r2SCAN predicts that Si_P (site 1 of 2) in Al5P2As2Sb [R3m] (on 1 of 8 sublattice sites) (remark: doubtful: the moment doesn't fit the electron count, so bands are partly filled on this k-mesh) has a cell spin magnetic moment of 0.556 Bohr magnetons and a maximum spin magnetic moment on a single atom of 0.061 Bohr magnetons.
r2SCAN+D3(BJ) gives V_Sn (q = 0) in BaSn2O3 [Pnna] (calculated in a cell of 24 atoms) (remark: doubtful) a cell spin magnetic moment of 0.333 Bohr magnetons and a maximum spin magnetic moment on a single atom of 0.078 Bohr magnetons.
PBEsol+D3(BJ) gives a neutral As vacancy (next to 3 Cu) in Sr2AgCuAs2 [P-6m2] (24-atom cell) (remark: doubtful) a cell spin magnetic moment of 0.413 Bohr magnetons and a maximum spin magnetic moment on a single atom of 0.014 Bohr magnetons.
rVV10 predicts that v_Ta (q = 0) (site 2 of 2) in Ta2WVS8 [P3m1] (calculated in a cell of 36 atoms) (remark: doubtful) has a cell spin magnetic moment of 2.845 Bohr magnetons.
r2SCAN gives a neutral F vacancy (site 1 of 3) in Na3FeF6 [P21/c] (40-atom cell) a cell spin magnetic moment of 19 Bohr magnetons and a maximum spin magnetic moment on a single atom of 4.108 Bohr magnetons.
r2SCAN predicts that Hf_In (site 2 of 4) in In4AlAs3Sb2 [P1] (on 1 of 12 sublattice sites) (remark: doubtful: the moment doesn't fit the electron count, so bands are partly filled on this k-mesh) has a cell spin magnetic moment of 0.668 Bohr magnetons and a maximum spin magnetic moment on a single atom of 0.268 Bohr magnetons.
OFR2 predicts that Nb_S in sulfur trioxide [P21/c] (on 1 of 8 sublattice sites) has a cell spin magnetic moment of 1 Bohr magnetons and a maximum spin magnetic moment on a single atom of 0.639 Bohr magnetons.
PBEsol gives Ga_Cr in rock-salt chromium nitride (on 1 of 16 sublattice sites) (remark: not the ground state; doubtful) a cell spin magnetic moment of 29.38 Bohr magnetons.
MS2 gives a neutral Hf vacancy (site 1 of 2) in Hf2GeSiO8 [C2] (24-atom cell) a cell spin magnetic moment of 4 Bohr magnetons and a maximum spin magnetic moment on a single atom of 0.624 Bohr magnetons.
vdW-DF-cx predicts that Zn_Mn in CaMnF5 [C2/c] (on 1 of 4 sublattice sites) (remark: not the ground state) has a cell spin magnetic moment of 11 Bohr magnetons and a maximum spin magnetic moment on a single atom of 3.281 Bohr magnetons.
r2SCAN+rVV10 predicts that a neutral Te vacancy (next to 6 Pb) in Pb3SnSe2Te2 [P4mm] (32-atom cell) (remark: doubtful) has a cell spin magnetic moment of 0.118 Bohr magnetons and a maximum spin magnetic moment on a single atom of 0.018 Bohr magnetons.
vdW-DF2 predicts that Se_Br in Sn3Br2I4 [P-3m1] (dopant: Se, 12.5%) (remark: doubtful) has a cell spin magnetic moment of 0.929 Bohr magnetons.